DFT results

rev-vdW-DF2 predicts that the reaction Si(CH3)3(OC(CH3)(CHC(CH3)(O)))* → Si(CH3)2(OC(CH3)(CHC(CH3)(O)))* + CH3* on Pt(111) has a breaking Si-C bond distance at the TS of 2.09 Å, an imaginary frequency of the transition state (magnitude, rigid slab) of 157 cm⁻¹, a net QTAIM charge on the adsorbate in the transition state of 0.22 e and a zero-point energy correction to the forward activation energy of -0.06 eV.